Calculated properties

## ordered Sn1.5GeSi0.5N4 in R3m, N-site O (site 1 of 4), 1 of 32 replaced
MVS results
theoretical widest band gap in the vicinity of the Fermi level: 1.514 eV
theoretical HOMO-LUMO energy gap ΔE_HL: 0.000 eV

## Ge6S3SeTe2 in Pm, neutral Te-on-Se antisite, 48-atom cell
HISS+SOC results
theoretical widest band gap in the vicinity of the Fermi level: 0.766 eV
theoretical HOMO-LUMO energy gap ΔE_HL: 0.766 eV

## In2Ga2SSe3 in P1, neutral Se vacancy (site 4 of 6), 32-atom cell
LAK results
theoretical widest band gap in the vicinity of the Fermi level: 0.973 eV
theoretical HOMO-LUMO energy gap ΔE_HL: 0.973 eV

## LiCaN in P42/mmc, neutral vacancy on the Ca sublattice, 24-atom simulation cell
HSE06 results
theoretical widest band gap in the vicinity of the Fermi level: 0.666 eV
theoretical HOMO-LUMO energy gap ΔE_HL: 0.000 eV
maximum atom-resolved spin moment: 0.404 Bohr magnetons

## La2H2Cl3I in P3m1, neutral La interstitial, 32-atom simulation cell
r2SCAN+D3(BJ) results
remark: doubtful: the cells may differ in a second way, such as a distortion that only some of them made, so their differences needn't come from the stated change
theoretical widest band gap in the vicinity of the Fermi level: 3.209 eV

## UCd2O5 in C2/c, N substituting for O (site 2 of 3), 1 in 20
r2SCAN results
remark: doubtful
theoretical widest band gap in the vicinity of the Fermi level: 0.996 eV

## Rb2HgC4N4 in I41/amd
PBEsol results
theoretical widest band gap in the vicinity of the Fermi level: 5.876 eV
theoretical HOMO-LUMO energy gap ΔE_HL: 5.876 eV

## ordered In0.125Ga0.5Al0.375N in Pm, neutral antisite Ga on the In sublattice, 64-atom simulation cell
HSE06 results
theoretical widest band gap in the vicinity of the Fermi level: 3.364 eV
theoretical HOMO-LUMO energy gap ΔE_HL: 3.364 eV